Computed values

At the r2SCAN level, v_O× (next to 2 Ir and 1 Mo) in rhombohedral MoIr3O8 [R-3] (24-atom simulation cell) shows an average outward displacement of the defect's nearest neighbors of -0.037 Å and a largest displacement of a host atom of 0.193 Å.
According to vdW-DF-C09, a (101) film of Sr2YCu3O6 (about 11 Å thick (on the ordered crystal's own axes), with Ag for the outermost Cu) (remark: doubtful) has a DOS within ~0.2 eV of E_F of 0.332 states/eV per atom.
At the r2SCAN+rVV10 level, rocksalt PbTe [Fm-3m] (remark: doubtful: it includes the strain energy of another functional's geometry) shows a formation energy of -0.50 eV per atom. In experiments on it, the formation enthalpy is -69.1 kJ/mol.
According to WC, a sheet of BiSbTe3 has a computed VBM–CBM gap of 0.68 eV.
At the mBEEF level, monoclinic ordered In0.375Al0.625P0.75Sb0.25 [Cm] shows a DOS within ~0.4 eV of E_F of 0.070 states/eV per atom.
At the PBEsol level, a (001) film of LaIrGe2 (about 9 Å thick, with Pt for the outermost Ir) shows a work function Φ of 3.99 eV.
According to r2SCAN+SOC, As substituting for Ge (10-fold site) in HfTi3Ge2Si6 [C2] (1 in 6) has a DOS within ~0.4 eV of E_F of 0.314 states/eV per atom.
According to HSE06, Sn_Mg in cubic Ba3MgO [Pm-3m] (1 in every 8 substituted) (remark: doubtful: it includes the strain energy of another functional's geometry) has an energy of substitution of -2.15 eV.
At the WC level, orthorhombic BaPdZnSb2 [Cmme] shows a DOS within ~0.4 eV of E_F of 0.290 states/eV per atom.
According to PBEsol+DMFT, the (1 0 0) facet of tetragonal Mn3Co4Ga [I4/mmm] (6.0 Å thick) has a largest screened d-shell local moment in the paramagnetic phase of 3.621 Bohr magnetons and a max. instantaneous d moment of 3.763 Bohr magnetons.
At the r2SCAN+rVV10 level, the (10-10) surface of PtNi3 [R-3m] (6.0 Å film) shows a work function Φ of 4.86 eV.
At the r2SCAN level, Ge substituting for C in Zr3AlC2 MAX phase [P63/mmc] (6.25% Ge) shows a DOS within ~0.4 eV of E_F of 0.278 states/eV per atom.
According to r2SCAN, monoclinic ordered Sr2AlGeAs0.5P0.5 [Pm] has a harmonic average of the effective mass of holes over crystal directions of 0.220 m_e, a Hill shear modulus of 21.83 GPa, a polycrystalline Young's modulus (Hill) of 54.89 GPa, an enthalpy of mixing ΔH_mix from the P21/m end members Sr2AlGeP and Sr2AlGeAs of 0.495 meV per atom, a ν_VRH of 0.257 and an isotropic aggregate V_P of 4.239 km s⁻¹.
According to TASK, rhombohedral LuGaO3 [R-3c] has a computed VBM–CBM gap of 5.82 eV.
According to PBEsol, monoclinic Sc2CuAgO4 [C2/m] has a formation energy of -2.37 eV per atom.
According to PBEsol, orthorhombic ordered Ba1.5Sr0.5Pt4GeSb3 [Fmm2] has a DOS within ~0.4 eV of E_F of 0.490 states/eV per atom.